Simulation summary

When LaRhIn5 (P4/mmm, #123) is calculated with DFT-r2SCAN, the energy of formation is -0.6 eV per atom.
When ScNiAl4 (Cmcm, #63) is calculated with DFT-r2SCAN, the bulk modulus is 107 GPa.
We ran DFT-PBE on Ta3GeC (I4/mcm, #140) and found that its energy of formation is -0.2 eV per atom.
We ran DFT-r2SCAN on MoB2 (P63/mmc) and found that its energy of formation is -0.3 eV per atom. Experimentally, MoB2 (hexagonal, P6/mmm) has a formation enthalpy of -96.3 kJ/mol (298 K).
We ran rev-vdW-DF2 on LiBaSrPt3 (R3m, #160) and found that its density is 11.03 g/cm³, its energy above competing phases is 31 meV/atom and its states at Fermi level is 0.62 per eV per atom.
When CsInSe2 (C2, #5) is calculated with DFT-PBE, the volume is 37 Å³ per atom.
When CaTiN2 (Pmmn, #59) is calculated with r2SCANh, the energy of formation is -1.7 eV per atom.
When Fe3Rh4Sb (P4/mmm) is calculated with DFT-r2SCAN, the density is 10.03 g/cm³, the energy above competing phases is 144 meV/atom, the cohesive energy is 4.95 eV/atom and the states at Fermi level is 0.60 per eV per atom.